Simulation summary

* substitutional nitrogen impurity (N_O) in amorphous In-Ga-Zn-O of composition In:Ga:Zn = 4:1:1, at an O site with original In–O bond lengths of 2.07, 2.10 and 2.23 Å: HISS (remark: a learned potential made the glass; not checked against measurements, and a related check on crystals missed; a single hole may be bound too weakly; one site in one model) defect correlation energy U_eff -0.38 eV
* surface decomposition of TiHF₃* to TiF₃* + H* on the Al termination of Al₃Ti(110): r2SCAN+rVV10//rev-vdW-DF2 (remark: the same calculation in rev-vdW-DF2 missed its lab check) activation energy from the adsorbed reactant 0.94 eV
* amorphous Al₂O₃ (7.2 OH/nm²), etch step *Al + *OH + HCl(g) → *Al-Cl + H2O(g) (HCl turning OH into H2O), 1.11 nm² supercell: HSE06-D3(BJ)//r2SCAN+rVV10 (remark: not checked against measurements; one patch of a glass that a learned potential made; the surface is metastable, as it has a lower form) ΔE_r from isolated reactants to desorbed products -0.54 eV, reaction energy from the separated reactants to the adsorbed products, before desorption -0.81 eV, energy of the desorbed gaseous product relative to its adsorbed state 0.28 eV
* BH3 adsorbed on Ru(0001): detailed balance with unit sticking on rev-vdW-DF2 (remark: this method missed its lab check on binding energies) log10 k_des(200 °C) in s⁻¹ -15.0, log10 k_des(300 °C) in s⁻¹ -9.5, log10 k_des(400 °C) in s⁻¹ -5.6
* gas-phase conversion of Zn(CH₃)₂ to Zn(NH₂NH)(CH₃) via protonolysis by N₂H₄ with release of CH₄: ωB97M-V//ωB97X-D3(BJ) enthalpy change of the reaction at 298 K -32.0 kJ mol⁻¹, ΔG of reaction at 100 °C and 1 bar -29.8 kJ mol⁻¹, ΔG of reaction at 200 °C and 1 bar -29.0 kJ mol⁻¹, ΔG of reaction at 300 °C and 1 bar -28.1 kJ mol⁻¹, ΔG of reaction at 400 °C and 1 bar -27.2 kJ mol⁻¹
* Co(CO)₄(ads) → Co(CO)₃(ads) + CO(ads) on Co(0001): r2SCAN+rVV10//rev-vdW-DF2 (remark: the same calculation in rev-vdW-DF2 missed its lab check; a ligand is bound by another atom than usual; its magnetic state may differ from rev-vdW-DF2's; it probably has a faster way to split; further bonds break past the saddle) activation energy from the adsorbed reactant 0.13 eV
* stack of α-In2Se3 (fourfold side down), α-In2Se3 (fourfold side up) and α-In2Se3 (fourfold side down) (bottom to top) in AbBcA CaBbC AbBcA stacking, stacking order: bottom → top, anions: uppercase: rev-vdW-DF2 (remark: not checked against measurements) a (constrained to the monolayer lattice constant a_ML) 4.057 Å, binding energy per interface between layers 16.32 meV/Å^2, electrostatic potential jump from the vacuum below to the vacuum above -1166.3 mV, vertical electric polarisation P_2D (upwards taken as positive) -10.327 pC/m
* Nb₇P₄ in C2/m, no. 12, r2SCAN-optimized geometry with lattice parameters b < c < a: r2SCAN with spin–orbit coupling Fermi velocity averaged over the Fermi surface 2.98 ×10⁵ m/s
* VSi2 in P6222, (10-10) surface, outer planes as cut: Si/Si2/V/Si2 at depths of 0.0/0.6/1.3/1.9 Å: rev-vdW-DF2 (remark: not checked against measurements) electron work function 4.7 eV; vs experiment: VSi2 (P6222): work function 3.2 eV (298 K)
* gas-phase dissociation SiMe2(SiMe3)⁻ → SiMe2 + SiMe3⁻: ωB97M-V//ωB97X-D3(BJ) (remark: not checked against measurements) ΔE_diss(0 K) 2.53 eV
* hydroxylated (1̄11) face of monoclinic-phase HfO₂ bearing 2.3 terminal and 2.3 bridging OH groups per square nanometer, O atom (in C9H24HfN3O3; bonded to O and C, and to Hf of the surface) of the adsorbed product of the step O-Hf(NEtMe)3* + O3 → O-Hf(NEtMe)2(NMeCHMe-OOOH)* (earlier: Hf(NEtMe)4 binds at O-H and loses NEtMe as HNEtMe), adsorbate coverage of 0.76 per nm²: r2SCAN ΔSCF on r2SCAN+rVV10 geometries (remark: not checked against measurements; the product may have lower forms) initial-state part of the O 1s XPS chemical shift relative to oxygen bonded to one neighboring oxygen in O₃ vapor -0.61 eV
* the Σ29 (520)[001] symmetric tilt grain boundary in fluorite CoSi2: DFT-PBEsol (remark: not checked against measurements; may include another fault beside the boundary; a lower structure may exist) work of separation of the interface 3.40 J m-2